monoclinic Be3Si2O7 in P2_1, #4 by DFT-r2SCAN → mass density 2.99 g/cm3, energy above the convex hull of competing phases 79 meV atom⁻¹, E_coh per atom 6.32 eV/atom
tetragonal InAuZn2Te4 in I-42m, #121, temperature: 600, bands: hse06, carriers: holes, doping: 19 by r2SCAN's bands fitted to HSE06's (with spin-orbit coupling) → band-gap energy of the bands employed, from HSE06 with spin-orbit coupling (SOC) 0.79 eV
orthorhombic Mo2W2Ta5B2 in Cmmm, #65, spin-orbit: if heavy by Ziman's formula (on r2SCAN's electron-phonon coupling, with PBEsol's spin-orbit correction) → (1/ρ)(dρ/dT) of the phonon-limited resistivity at 300 K in r2SCAN with any SOC correction 0.378 % per K
Be2GeS4 in I-4 by DFT-r2SCAN → mass density 2.97 g/cm3, E_coh per atom 4.15 eV/atom
tetragonal Ni3Ge in I4/mmm, #139 by DFT-r2SCAN → mean atomic volume 11.0 Å³/atom
triclinic CuAg3Si2Te6 in P1, #1 by DFT-HSE06 → calculated minimum direct band gap 1.02 eV
triclinic ordered Ba0.5Ca0.5O2 in P-1, #2 by DFT-r2SCAN → calculated minimum direct band gap 3.11 eV
orthorhombic Sn3Ag in Pmmm, #47, (001) slab by DFT-r2SCAN → surface energy σ 0.30 J m⁻²
orthorhombic SnZrO4 in Pca2_1, #29, wavelength: 193, thickness: 1200, diameter: 40, bias: 3, gap: HSE06, bands: semilocal by HSE06, with r2SCAN's spin-orbit correction → calculated bandgap of the photodiode absorber 4.60 eV
LuBiCl6 in Amm2 by r2SCAN with the gap of HSE06, with independent particles → 193 nm k value of the film 1.47, film refractive index at 193 nm 1.91
tetragonal ZnSe in P4/nmm, #129 by optB86b-vdW → net spin moment 0.00 μB/atom
hexagonal MoTi2Si2N6 in P6_3/mmc, #194 by DFT-r2SCAN (remark: the magnetic order is undecided) → maximum atomic magnetic moment μ_max 0.26 Bohr magnetons, magnetisation μ_0M 0.13 T, absolute value of the spin polarization at E_F 15 %, E(lowest non-FM order) − E(FM) 0.0 meV per magnetic atom
trigonal MoAsSe2 in P3, #143 by r2SCAN+rVV10 → ΔH_f -0.53 eV/atom
tetragonal AgNaF4 in I4/mcm, #140, gap: G0W0, wavelength: 193, thickness: 500 by r2SCAN with independent particles and G0W0's gap, where absorption reaches 1 per μm (remark: by direct transitions alone, 0.29 eV above the indirect gap) → photon energy at which the absorption coefficient reaches 1 μm⁻¹ 5.48 eV
orthorhombic AlLiSiS4 in Pnma, #62 by DFT-HSE06 → calculated E_gap 2.89 eV
orthorhombic VMg2O3 in Fddd, #70 by r2SCAN+U → bulk modulus B_0 173 GPa
Sn2Sb2Te2Se3 in P-3m1 by DFT-r2SCAN → mass density 5.97 g/cm3, energy above the convex hull of competing phases 17 meV atom⁻¹, E_coh per atom 2.93 eV/atom
CuAu-ordered AlCuS2 by DFT-r2SCAN → modulus of elasticity in shear 38 GPa, Young's modulus E 99 GPa
Zn3BeSe4 in P-43m, temperature: 300 by Boltzmann equation in PET-MAD, on a structure that the potential relaxed and DFT didn't → off-diagonal fraction κ_OD/κ_L at 300 K (phonon Boltzmann transport, MLFF) 1.03 %, 4-phonon scattering normalised by total scattering for heat-transporting modes at 300 K (phonon Boltzmann equation, MLFF) 13.3 %, Λ at κ_cum/κ_L = 0.5 (MLP-based phonon BTE, 300 K) 142.8 nm, MLIP lattice thermal conductivity in the a direction at 300 K from the phonon BTE 17.95 W m⁻¹ K⁻¹, MLIP-BTE κ_l ∥ b at 300 K 17.95 W m⁻¹ K⁻¹, lattice thermal conductivity along the c axis at 300 K (BTE, MLIP) 17.95 W m⁻¹ K⁻¹
cubic WTeI in F-43m, #216, (311) slab by r2SCAN+rVV10 (remark: may be polar) → surface energy σ 0.44 J m⁻²
orthorhombic CoTa4Si in Cmme, #67 by DFT-r2SCAN → modulus of elasticity in shear 122 GPa, Young's modulus E 311 GPa
rhombohedral Sn2Ge3Te3SeS in R3m, #160 by r2SCAN+rVV10 → mass density 5.88 g/cm3, E_coh per atom 3.41 eV/atom
orthorhombic ScCuPbTe3 in Cmcm, #63, temperature: 600, bands: hse06, carriers: electrons, doping: 19 by perturbation theory (r2SCAN) → high-frequency dielectric constant used as input to AMSET 16.0
hexagonal PtBa in P6_3/mmc, #194 by HSE06 with spin-orbit coupling → HSE06+SOC band gap 0.00 eV, signed inversion gap at the HSE06 level (positive if normal, negative if inverted) -1.14 eV, HSE06 topological band gap 0.00 eV